{"compound": "orthorhombic titanium disilicide (TiSi₂)", "space_group": "#63", "system": "fluorine trapped by the titanium vacancy, F next to 1 Si, host Si displaced off the lattice sites, including the vacancy's formation, F taken from HF with release of H2, removed Ti referred to the pure element", "method": "PBEsol on rescaled r2SCAN geometries", "remark": "not checked against measurements", "energy of solution ΔE_sol (ZPE not included) [eV]": 4.33, "solution energy including r2SCAN zero-point energy [eV]": 4.28}
{"compound": "RuAl", "space_group": "Pm-3m", "system": "Cu on Al's site, rich limits set by the pure elements or spontaneous vacancies, ignoring other compounds", "method": "r2SCAN", "remark": "not checked against measurements", "E_sol(Cu), Ru-rich, μ_Cu = E_bulk(Cu) [eV]": 0.95, "E_sol(Cu), Al-rich, μ_Cu = E_bulk(Cu) [eV]": 2.37}
{"compound": "an extra Ca atom in hydrogenated amorphous silicon carbide (SiC:H) with 42% H", "system": "charge 0, mean over cells' lowest sites", "method": "r2SCAN+rVV10 on r2SCAN geometries", "remark": "not checked against measurements; the glass is a bond-switching model; the glass settled further in some cells", "solution energy with respect to elemental bulk Ca [eV]": -0.26, "E_sol vs. isolated Ca atom [eV]": -2.49}
{"compound": "amorphous TiSi2O6", "system": "one H2 molecule, at one cell's lowest site, centred 3.13 Å from the nearest atom of the undisturbed glass, closest contact H to O 2.84 Å", "method": "r2SCAN on r2SCAN+rVV10 geometries", "remark": "not checked against measurements; a learned potential made the glass", "solution energy E_sol (gas-phase reference, negative = bound) [eV]": -0.06}
{"compound": "cubic cobalt monoaluminide (CoAl)", "space_group": "#221", "system": "sulfur trapped by the aluminum vacancy, 8 Co and 6 Al around the S atom, energy to form the vacancy counted, S₂ gas as the S source, removed Al placed in a pure Al reservoir", "method": "r2SCAN+rVV10 on rescaled r2SCAN geometries", "remark": "not checked against measurements; run without spin, though r2SCAN would give the crystal moments", "energy of solution ΔE_sol (ZPE not included) [eV]": 2.52, "solution energy including r2SCAN zero-point energy [eV]": 2.53}
{"compound": "cubic elemental rhodium (Rh)", "space_group": "#225", "system": "Oᵢ, minimum-energy position, CN = 4 (O–Rh), via dissociation of H₂O into dissolved O and free H₂", "method": "RPBE on rescaled r2SCAN geometries", "remark": "the same calculation in r2SCAN missed its lab check on heats of solution", "energy of solution ΔE_sol (ZPE not included) [eV]": 3.79, "solution energy including r2SCAN zero-point energy [eV]": 3.61}
{"compound": "Si₃₀C₁₀O₅₅H₃₀ supercell representing OSG (SiCOH) with 1 terminal methyl per 3 Si", "system": "one CO2 molecule, site of lowest insertion energy in one supercell, nearest atom of the unperturbed glass 2.87 Å from its center, tightest contact O–H 2.83 Å", "method": "rev-vdW-DF2 on r2SCAN+rVV10 geometries", "remark": "not checked against measurements; the glass is a bond-switching model", "solution energy E_sol (gas-phase reference, negative = bound) [eV]": -0.35}
{"compound": "cubic zirconium(III) nitride (ZrN)", "space_group": "#225", "system": "fluorine trapped by the nitrogen vacancy, F neighboring 6 Zr, incl. N vacancy formation, μ_F from HF with H₂ as product, μ_N from pure N", "method": "RPBE on rescaled r2SCAN geometries", "remark": "not checked against measurements", "energy of solution ΔE_sol (ZPE not included) [eV]": 2.75, "solution energy including r2SCAN zero-point energy [eV]": 2.68}